* Ir2USi2 (P4/nmm, No. 129), (100) surface plane, slab thickness = 6.1 Å: HSE06 (remark: not the ground state) net moment 0.50 μB per atom
* Br4I3Cl (Imm2, No. 44): rev-vdW-DF2 mean electron mass 0.94 electron masses